Computed values

Calculations on K2CuAuCl6 in I4/mmm with r2SCAN+rVV10 shifted to the HSE06 gap yield a refractive index at 589 nm of 1.28.

Calculations on In3NpBr7 in Cm with r2SCAN+rVV10 shifted to the HSE06 gap yield a refractive index at 589 nm (at 3° from a) of 2.04, a refractive index at 589 nm (along b) of 2.20 and a refractive index at 589 nm (nearly perpendicular to the ab plane) of 2.38.

Calculations on Rb2PtAuO4 in Amm2 with r2SCAN shifted to the HSE06 gap yield a refractive index at 589 nm of 1.22.

With r2SCAN+U+rVV10 shifted to the HSE06 gap, we obtain for TiVCl6 in P-31m a refractive index at 589 nm of 1.35.

With r2SCAN+U+rVV10 shifted to the HSE06 gap, we obtain for CsCuFe2Cl8 in C2/m a refractive index at 589 nm of 1.78.

Calculations on CsMgPuTe3 in Cmcm with r2SCAN+rVV10 shifted to the HSE06 gap yield a refractive index at 589 nm (along a) of 3.01, a refractive index at 589 nm (along b) of 2.40 and a refractive index at 589 nm (along c) of 2.61.

With r2SCAN+rVV10 shifted to the HSE06 gap, we obtain for CsKAs2P in Fmmm a refractive index at 589 nm of 1.79.

With r2SCAN+rVV10 shifted to the HSE06 gap, we obtain for C28H22Cl4O4 in P-1 a refractive index at 589 nm of 1.77.

With r2SCAN+rVV10 shifted to the HSE06 gap, we obtain for C14H17BF2N4 in P-1 a refractive index at 589 nm of 1.11.

Calculations on C26H20N2S6 in P-1 with r2SCAN+rVV10 shifted to the HSE06 gap yield a refractive index at 589 nm of 1.89.

Calculations on C4N5S3 in P-1 with r2SCAN+rVV10 shifted to the HSE06 gap yield a refractive index at 589 nm of 3.02.

Calculations on ordered ZrI1.5Cl1.5 in Amm2 with r2SCAN+rVV10 shifted to the HSE06 gap yield a refractive index at 589 nm of 1.66.

With r2SCAN+U shifted to the HSE06 gap, we obtain for RbNa2CrF8 in P-1 a refractive index at 589 nm (at 34° from b) of 1.47, a refractive index at 589 nm (at 40° from c) of 1.51 and a refractive index at 589 nm (at 6° from a) of 1.66.

Calculations on Ag3IO6 in C2/m with r2SCAN shifted to the HSE06 gap yield a refractive index at 589 nm of 1.61.